triclinic CaMg2Cu2 (space group P-1)
functional: HSE12s
theoretical Eg: 0.00 eV

tetragonal RuNi8(100) slab (space group I4/mmm), slab thickness = 11.2 Å
functional: HSE
theoretical Eg: 0.00 eV

orthorhombic Ni6Cu5Al(001) slab (space group Immm), slab thickness = 5.3 Å
functional: r²SCAN
theoretical Eg: 0.00 eV

hexagonal Au3Cu(10-11) slab (space group P63/mmc), slab thickness = 10.1 Å
functional: r2SCAN+SOC
theoretical Eg: 0.00 eV
measured: bulk Au3Cu (ordered L1_2, Pm-3m): band gap = 0 eV (metallic, no gap)

K3F2Br (space group Immm), (100) surface, 10.7 Å film
functional: HSEsol
theoretical Eg: 4.61 eV

rhombohedral SnAsSe3 (space group R3m), two-dimensional structure, 2 layers thick
functional: LDA
theoretical Eg: 0.00 eV

monoclinic ScAu8Ag2(100) slab (space group C2/m), slab thickness = 7.1 Å
functional: HSE
theoretical Eg: 0.00 eV

MgZn4O5 (space group Immm), (010) surface, 8.5 Å film
functional: TASK
theoretical Eg: 2.74 eV
measured: Zn0.8Mg0.2O (alloy, wurtzite, P63mc): optical gap = 3.75 eV (film, 300 K, nominal composition, Mg fraction 0.1725 by EDX, Tauc plot of absorption)

tetragonal TiTa2NbC4 (space group P4mm)
functional: HSE
theoretical Eg: 0.00 eV

hexagonal Zr4RuAlC2 (space group P-6m2)
functional: r²SCAN
theoretical Eg: 0.00 eV

ZrTiCu, thin (110)-oriented layer, thickness ≈ 9 Å, Ag substituted for the outermost Cu
functional: GGA-PBEsol
theoretical Eg: 0.00 eV

TiAg2Al (space group Fm-3m)
functional: HSE
theoretical Eg: 0.00 eV